DFT results

[r²SCAN-D4/SMD//B3LYP-D4 with 12 explicit outer waters] conversion of [CdCl2(H2O)4] to [CdCl2(OH)(H2O)2]⁻ in water by H⁺ dissociation coupled with H2O elimination (remark: the same calculation in ωB97M-V/SMD missed its lab check; the method's mean absolute error on like measurements is 2.6 log units): negative base-10 logarithm of the acid dissociation constant at 25 °C = 6.6
[ωB97M-V/SMD//B3LYP-D4 with 12 explicit outer waters plus a DLPNO-CCSD(T) correction found without them] the aqueous equilibrium [WO2(H3SiO4)(OH)(H2O)2] ⇌ [WO3(H3SiO4)]⁻ + 2 H2O + H⁺, ligand, in any protonation state: silicate (remark: the same calculation in ωB97M-V/SMD missed its lab check; the method's mean absolute error on like measurements is 1.9 log units): negative base-10 logarithm of the acid dissociation constant at 25 °C = 2.3